Calculated properties

Formula; Space group; Case; measured; Method; Remark; Result
Cs₅F₄Cl; C2/m, No. 12; -; -; HSE06; without LO-TO splitting; highest Γ-point phonon frequency 189 cm⁻¹
Pt₅CdP; P4/mmm, No. 123; -; -; PBEsol; -; minimum optical phonon frequency ω_min at the Γ point (imaginary modes negative) 61.50 cm⁻¹
MoSnS₄; I-4, No. 82; -; -; PBEsol; without LO-TO splitting; highest Γ-point phonon frequency 434 cm⁻¹
hexagonal GST-147; P-3m1, No. 164; uniaxial strain ε = +2.4% along [1-100]; -; r2SCAN+rVV10; without LO-TO splitting; highest Γ-point phonon frequency 171 cm⁻¹
Mg₂Cd₂ZnTe₅; R3m, No. 160; -; -; PBEsol; -; Debye characteristic temperature from elastic data 175.6 K
GeNb₂SiSb₂; P-4m2, No. 115; -; -; HSE06; -; V/N 18.4 Å^3/atom
zinc blende Si₀.₅Ge₀.₅; -; biaxially strained by -1% in the (110) plane; Si0.5Ge0.5 (alloy, amorphous): optical gap = 1.43 eV (film, hydrogenated a-Si,Ge:H, about 50 at.% Ge, magnetron sputtered, Tauc plot); r2SCAN; -; theoretical energy gap 0.64 eV
SrZn₃Ga; I4mm, No. 107; -; -; HSE06; -; theoretical energy gap 0.00 eV